First-principles data

Compound & Symmetry & Case & Functional & Remark & Result \\
\hline
HF-adsorbed fluorinated m-HfO2(-111) (rearranged, with surface F, 0.8 HF/nm²) & - & lateral cell area of 1.31 nm² & HSE06//r2SCAN+rVV10 & a rebuilt layer, which a real surface needn't reach & VBM of the upper half of the slab vs. vacuum -10.41 eV; conduction band minimum of the slab's upper half relative to vacuum -3.73 eV \\
otherwise clean In0.25Ga0.75N(10-10) surface & - & reaction NH3(g) + CH3* → NH2* + CH4(g) (exchange with a surface group; the molecule's H atom bonds to the surface group's C atom, and the rest of the molecule stays on the surface) at a surface Ga atom, H bonded to a neighbouring N, A = 1.39 nm² per cell & HSE06-D3(BJ)//r2SCAN+rVV10 & not checked against measurements; one random arrangement of the alloy & E_ads before reaction (negative = bound) -1.57 eV; net reaction energy including product desorption, from separated reactants to separated products -0.34 eV; energy change from separated reactants to products still adsorbed on the surface -0.63 eV; energy of desorption of the gaseous product 0.29 eV \\
monoclinic zirconium(IV) oxide & - & pair made of an O vacancy and a Sr dopant on a Zr site, charge -1, spin 1/2, on the O site with 3 Zr at a mean 2.09 Å, about C1 symmetry, nucleus: Zr with 6 O at 2.00 to 2.28 Å, 3.59 Å from the atom with the most spin & PBEsol on HSE06 geometries & hardly checked against measurements for such a metal; the orbital term is left out, and may be large; the isotropic part lacks core polarization & Zr-91 spin-dipolar hyperfine constant A_dip (A∥ = A_iso + 2A_dip) -13.6 MHz \\
α-aluminum(III) oxide & #167 & pair made of a Si dopant on an Al site and a Ca dopant on an Al site, charge +2, spin 1, about C1 symmetry, nucleus: O with 4 Al at 1.88 to 2.15 Å and 1 O at 2.13 Å, 7.14 Å from the atom with the most spin & PBEsol on HSE06 geometries & - & isotropic hyperfine interaction with the oxygen-17 nucleus -17.3 MHz; uniaxial hyperfine constant b of the oxygen-17 nucleus (A∥ = a + 2b) -31.7 MHz; ¹⁷O quadrupole coupling constant -6.16 MHz; net spin within the atom's Voronoi cell 0.396 electrons \\
bare p(2×2)-reconstructed Si(100) with tilted dimers & - & reaction AlEt3 → AlEt2* + Et* (dissociative adsorption), periodic cell with a 1.18 nm² cross section & HSE06-D3(BJ)//r2SCAN+rVV10 & not checked against measurements & adsorption energy E_ads of the reactant (negative = exothermic) -1.52 eV; reaction energy ΔE_r with respect to the isolated reactants -3.16 eV; ΔE from isolated reactants to the product in its lowest-energy configuration found -3.41 eV \\
α-quartz SiO2 & P3221 & C on Si's site next to interstitial H, net spin 0 μB at charge +1 and 1 μB at charge 0, in a metastable form at charge 0 & DD-r2SCAN & one charge is never the lowest (negative U) & mass-weighted displacement ΔQ between charge states +1 and 0 3.11 amu^½ Å; largest single-atom relaxation between charge states +1 and 0 0.68 Å \\
second intermediate in the aqueous oxidation of the Si-C bond of SiF3-CH2SiH3 (a cluster model of SiC or SiCO) by HO2⁻ & - & 3 further explicit waters, etchant at 1 mol/L, multistep oxidation; at this point: adduct & ωB97M-V/SMD//B3LYP-D4 & - & Si-C Wiberg bond order (bond to the leaving group) 0.70; intrinsic atomic orbital partial charge on the central silicon atom 1.84 e; partial charge on the leaving carbon from intrinsic atomic orbital analysis -1.10 e \\
amorphous InGaO_x (In/Ga = 3/1) & - & O atom (bonded to 2 In and 1 Ga at 1.81 to 2.13 Å), defect-free, melt-quenched sample 5 & HSE06 on r2SCAN geometries & such values missed their lab check; a learned potential made the glass & ¹⁷O C_Q 5.44 MHz \\
β-trisilicon tetranitride & #176 & Nb dopant on a Si site & r2SCAN with HSE06 band edges & less sure for a partly filled d or f shell; an unsure finite-size correction; the host's gap may be too narrow; this method missed its lab check & (1-/3-) CTL above the VBM 5.14 eV; (1-/3-) CTL below the CBM 0.62 eV \\
gas-phase dissociative ionization e⁻ + Cu(thd)2 → Cu(thd) + thd⁺ (rearranged) + 2 e⁻ & - & thd: 2,2,6,6-tetramethyl-3,5-heptanedionato & ωB97M-V//ωB97X-D3(BJ) & not checked against measurements & 0 K thermochemical threshold energy 9.28 eV \\
F solute at the bcc Mo Σ17(530)[001] STGB & - & interstitial occupancy, solute areal density of 1.15×10¹⁴ cm⁻² & r²SCAN & - & minimum F-Mo distance 2.10 Å; Bader charge q_B of the F impurity -0.82 e; grain boundary expansion relative to the clean boundary, measured along the boundary normal 0.08 Å \\
the reaction Ru(Me-amd)2(CO)2* → Ru(CH3NC(CH3)NCH2)(Me-amd)(CO)2* + H* on Ru(10-15) precovered with 5.9 CO per nm² & - & 1.69 nm² cell, Me-amd: N,N'-dimethylacetamidinate & harmonic transition-state theory on rev-vdW-DF2 & this method missed its lab check on clean surfaces' barriers; may be too fast, as any rise to the separated fragments isn't counted & log10 k_fwd (s⁻¹) at 200 °C 6.2; log10 k_fwd (s⁻¹) at 300 °C 7.5; log10 k_fwd (s⁻¹) at 400 °C 8.4 \\
the reaction SiH3CH3* → SiH2CH3* + H* on Ni/Si-terminated NiSi(111) precovered with 6.9 Cl per nm² & - & 1.16 nm² cell & r2SCAN+rVV10//rev-vdW-DF2 & the same calculation in rev-vdW-DF2 missed its lab check on clean surfaces' barriers; the saddle has no imaginary mode on a rigid slab; the surface itself rearranges; any barrier to entering the layer is left out & transition-state energy relative to the gas-phase reactant -0.39 eV \\
InGaZnO4 (R3m) with Br on 2.78% of the O sites (1.4×10²¹ cm⁻³) & - & crystal with Ga and Zn in separate layers, periodic array of neutral dopants, site beside 1 Ga and 3 Zn, at the undoped r2SCAN lattice, site symmetry m, no spin-orbit coupling & HSE06 on r2SCAN geometries & not checked against measurements & doping-induced valence band edge shift (aligned at the host cores) -0.136 eV; retained spectral weight at the valence band maximum (VBM) 79 %; atom-projected weight of Br at the valence band edge E_V 7.0 %; CBM shift upon doping, with host-core alignment -0.156 eV; unfolded spectral weight of the conduction band minimum 97 %; Br character of the CBM 0.9 % \\
Ga substituting for As near the interface of Al2O3 with As-terminated GaAs(001) & - & 1.5 Å into the GaAs from interface 2, the lower As-terminated (001) face of GaAs against Al2O3, at a site bonded to 1 Al + 1 As + 2 Ga & HSE & one site in one model; a metastable level; includes a wider rearrangement of the stack; not converged with the cell's size; this method missed its lab check & E_T,vert(+1→0) − E_V(GaAs) 0.67 eV; E(q = 0, geometry of q = +1) − E(q = 0, relaxed geometry) 0.33 eV; E_T,vert(0→+1) − E_V(GaAs) 0.07 eV; E(q = +1, geometry of q = 0) − E(q = +1, relaxed geometry) 0.27 eV; mass-weighted displacement ΔQ between charge states +1 and 0 3.9 amu^½ Å \\
wurtzite AlN & P63mc & Pd on Al's site, charge +1, spin 1, about C3v symmetry & DD-PBE0 on HSE06 geometries & - & net spin magnetization summed over all Al sites 0.07 electrons; net spin magnetization summed over all N sites 1.14 electrons; net spin magnetization summed over all Pd sites 0.79 electrons \\
orthorhombic Pbca (antipolar) Hf0.5Zr0.5O2 doped with Mg at a 3.12% cation-site fraction and O-deficient through 1.56% compensating and 1.56% uncompensated O-site vacancies & - & fully relaxed, single Zr16Hf15MgO62 SQS & r2SCAN+rVV10 & - & effective coordination number (ECN) of Mg 5.9; mean interatomic distance from Mg to its bonded neighbors 2.135 Å; effective coordination number (ECN) of Hf 6.7; mean interatomic distance from Hf to its bonded neighbors 2.125 Å; effective coordination number (ECN) of Zr 6.6; mean interatomic distance from Zr to its bonded neighbors 2.144 Å \\
ordered Hf0.5Zr0.5O2 & #7 & Ta dopant on a Hf site, polar orthorhombic phase, Hf and Zr in alternate (001) planes, charge -1, spin 1, about C1 symmetry, nucleus: Hf with 7 O at 2.05 to 2.22 Å, 3.48 Å from the atom with the most spin & PBEsol on HSE06 geometries & - & net spin within the atom's Voronoi cell 0.017 electrons \\
surface reaction of adsorbed NH3 with adsorbed O, giving adsorbed NH2 and OH, on the Al-terminated (110) face of D0₂₃-type ZrAl3 & - & - & harmonic transition-state theory on RPBE//rev-vdW-DF2 & the barrier may be too low, as DFT didn't follow the whole path & log10 of the forward rate constant in site⁻¹ s⁻¹ at 200 °C and unit coverages 5.0; log10 of the forward rate constant in site⁻¹ s⁻¹ at 300 °C and unit coverages 6.2; log10 of the forward rate constant in site⁻¹ s⁻¹ at 400 °C and unit coverages 6.9; log10(k_rev/s⁻¹) at 300 °C, per site at unit coverages 3.3 \\
the aqueous cleavage of the Si-Si bond of SiH3-SiH3 (a cluster model of silicon) by OH⁻ & - & no further explicit waters, etchant at 1 mol/L, associative path & ωB97M-V/C-PCM//B3LYP-D4 & this method missed its lab check; the vibrations don't confirm a saddle; with so few waters the separated reactants lie too high, so the etchant seems too reactive & ΔG of TS1 for Si-O bond formation at 25 °C with respect to the separate reactants 18.6 kJ/mol \\
melt-quenched amorphous InGaZnO4 (quench rate 270 K/ps) & - & O atom (bonded to 3 In and 1 Ga; 2.92 Å from the defect) at interstitial H (charge +1; as a hydroxyl; nearest metals Ga at 2.4 Å, Zn at 2.5 Å, Ga at 3.2 Å, Ga at 3.3 Å and In at 3.4 Å) & HSE06 on r2SCAN geometries & such values missed their lab check; a learned potential made the glass & ¹⁷O C_Q 2.73 MHz \\